DFT results

Formula	Space group	Theory	Result
Br₆CaOs	C2/m, no. 12	r²SCAN+rVV10	Bader partial charge averaged over Ca sites 1.55 e; Bader partial charge averaged over Os sites 1.10 e; Bader partial charge averaged over Br sites -0.44 e
BiPSc₂	R3̄m, no. 166	r2SCAN	Bader partial charge averaged over Sc sites 1.62 e; Bader partial charge averaged over Bi sites -1.37 e; Bader partial charge averaged over P sites -1.87 e
MgPa2O6	Pnnm	r2SCAN	Bader partial charge averaged over Mg sites 1.77 e; Bader partial charge averaged over Pa sites 2.99 e; Bader partial charge averaged over O sites -1.29 e
AuGaZn₂	P2₁/m, no. 11	r2SCAN	Bader partial charge averaged over Au sites -0.90 e; Bader partial charge averaged over Zn sites 0.26 e; Bader partial charge averaged over Ga sites 0.38 e
MoPt₁₄Zn	P4/mmm, no. 123	r2SCAN	Bader partial charge averaged over Mo sites 1.32 e; Bader partial charge averaged over Pt sites -0.15 e; Bader partial charge averaged over Zn sites 0.83 e
Ti3Rh2Pt2	C2/m	r2SCAN	Bader partial charge averaged over Ti sites 1.52 e; Bader partial charge averaged over Rh sites -1.03 e; Bader partial charge averaged over Pt sites -1.26 e
Cs₂Rh₃S₄	Fmmm, no. 69	r²SCAN+rVV10	Bader partial charge averaged over Cs sites 0.80 e; Bader partial charge averaged over Rh sites 0.33 e; Bader partial charge averaged over S sites -0.65 e
AuPd₈Ti₂	C2/m, no. 12	r2SCAN	Bader partial charge averaged over Ti sites 1.57 e; Bader partial charge averaged over Pd sites -0.36 e; Bader partial charge averaged over Au sites -0.24 e
Ac₂Br₈Sn	C2/m, no. 12	r²SCAN+rVV10	Bader partial charge averaged over Ac sites 2.16 e; Bader partial charge averaged over Sn sites 1.21 e; Bader partial charge averaged over Br sites -0.69 e
TiPtAu	P4/nmm	r2SCAN	Bader partial charge averaged over Ti sites 1.65 e; Bader partial charge averaged over Pt sites -0.97 e; Bader partial charge averaged over Au sites -0.68 e
Al₄Ge₂La₂Pd	I4/mmm, no. 139	r2SCAN	Bader partial charge averaged over La sites 1.23 e; Bader partial charge averaged over Pd sites -3.88 e; Bader partial charge averaged over Al sites 1.30 e; Bader partial charge averaged over Ge sites -1.90 e
samarium oxide fluoride	Pnma, no. 62	r2SCAN	Bader partial charge averaged over Sm sites 2.23 e; Bader partial charge averaged over O sites -1.38 e; Bader partial charge averaged over F sites -0.85 e